Computed values

amorphous TiSi2O6, reaction Ti-O + NH3 → Ti-NH2 + H-O of one molecule with one Ti-O bond, at one 2.18 Å bond picked for a low product, with the attacked Ti bonded to 6 O, and the leaving O to 3 Ti at angles of 92° and 98° to the bond, in the product
functional: r2SCAN+rVV10
remark: a learned potential made the glass; other bonds change too
net Bader charge of the titanium atom under attack: 2.30 e
Bader charge on the leaving O atom: -1.25 e
net Bader charge on the reacting molecule's N: -1.36 e
net atomic charge of the transferred H from Bader analysis: 0.66 e